Calculated properties

MnPd4Sb (C2/m) by r²SCAN → atomic volume 15.8 Å³ per atom
Co4InSn6 (I-42m) by r²SCAN → atomic volume 18.7 Å³ per atom
Ba4Se3S (Pmmm) by r2SCAN+rVV10 → atomic volume 35.2 Å³ per atom
La3BiMn8O20 (Pm) by r2SCAN+U → atomic volume 11.9 Å³ per atom
Mg2SeBr2 (P-3m1) by r2SCAN+rVV10 → atomic volume 24.1 Å³ per atom
Zn3(PO4)2·8H2O (C2/m) by r2SCAN+rVV10 → atomic volume 7.8 Å³ per atom
TlCdMnCl5 (C2/c) by r2SCAN+U+rVV10 → atomic volume 27.6 Å³ per atom
La2Mg3Sn4 (Cmce) by r²SCAN → atomic volume 26.6 Å³ per atom